{"formula": "ordered Ga0.5Al0.5P", "sg": "Pmc2_1", "xc": "DFT (PBE)", "orientationally averaged effective hole mass (harmonic average) [m_e]": 0.340}
{"formula": "B5P3As2", "sg": "R3m", "case": "+1% biaxial strain in the (0001) plane", "xc": "DFT (r2SCAN)", "calculated band gap [eV]": 1.24}